Computed values

compound  space group  method  volume per atom [Å³ per atom]
MgTi$_2$W  P4/mmm, No. 123  LAK  18.3